{"compound": "CaBaP2Te3Se3", "space_group": "#1", "method": "PET-MAD-S 1.6+D3(BJ) (machine-learned potential)", "lowest optical phonon at the zone centre (negative if imaginary) [cm⁻¹]": 51.91}
{"compound": "C18H4F4N4S4", "space_group": "#2", "system": "at 2 GPa", "method": "HSE06+D3", "longest distance from H to its first shell of neighbours [Å]": 1.081, "change in volume [%]": -11.32}